h-BN (P6_3/mmc), oxygen–nitrogen defect pair (O(N)–N(B)), lattice parameters fixed at measured values, defect charge 0, total spin 1/2, approximate point group Cs / HSE06 / total spin population on the B atoms 0.15 electrons / total spin population on the N atoms 0.83 electrons / total spin population on the O atoms 0.02 electrons